Calculated properties

wet-etch cleavage of the Si-C bond of SiF3-CH2F by F⁻ in water (cluster stand-in for an as-deposited or plasma-exposed low-k film), 3 further explicit waters, etchant at 1 mol/L, associative path by ωB97M-V/SMD//B3LYP-D4 (remark: this method missed its lab check) => electronic energy of the first intermediate relative to the separated reactants (adduct) -108.1 kJ/mol, electronic energy of the second transition state relative to the separated reactants (Si-O forms) -90.5 kJ/mol, electronic energy of the second intermediate relative to the separated reactants (adduct) -106.0 kJ/mol, electronic energy of the third transition state relative to the separated reactants (Si-C breaks and H transfer) 16.0 kJ/mol, electronic energy of the product complex relative to the separated reactants -212.0 kJ/mol
Si–H bond oxidation in SiF3-H by aqueous ClO⁻, 3 further explicit waters, etchant at 1 mol/L, multistep oxidation by ωB97M-V/SMD//B3LYP-D4 (remark: this method missed its lab check) => electronic energy of the first intermediate relative to the separated reactants (adduct) -91.8 kJ/mol, electronic energy of the second transition state relative to the separated reactants (Si-O forms) -79.6 kJ/mol, electronic energy of the second intermediate relative to the separated reactants (adduct) -92.1 kJ/mol, electronic energy of the third transition state relative to the separated reactants (H-O forms, Si-H breaks and O-Cl breaks) -27.7 kJ/mol, electronic energy of the product complex relative to the separated reactants -494.8 kJ/mol